| crystal | system | functional | remark | Sr-F distance at the transition state (a bond that the reaction forms) [Å] | O-H distance at the transition state (a bond that the reaction forms) [Å] | F-H distance at the transition state (a bond that the reaction breaks) [Å] | O-Ti distance at the transition state (a bond that the reaction breaks) [Å] | O-Sr distance at the transition state (a bond that the reaction breaks, shorter of two) [Å] | O-Sr distance at the transition state (a bond that the reaction breaks, longer of two) [Å] |
|---|---|---|---|---|---|---|---|---|---|
| SrTiO₃(001) (tetragonal phase, SrO termination, no adsorbates) | etch step *Sr + *OH + HF(g) → *Sr-F + H2O(g) (HF turning OH into H2O, with its F going to Sr; once the site has reacted with 1 HF), 1.21 nm² surface cell | r2SCAN+rVV10 | the saddle covers only a later part of the step | 2.87 | 1.00 | 1.59 | 4.53 | 2.67 | 4.37 |